SeS3 (Im-3m); MACE-MPA-0 (machine-learned potential) (remark: doubtful: the cell and its end members may not have kept one structure); enthalpy of mixing ΔH_mix with respect to pure Pm-3m sulfur and Pm-3m selenium: 3.110 meV/atom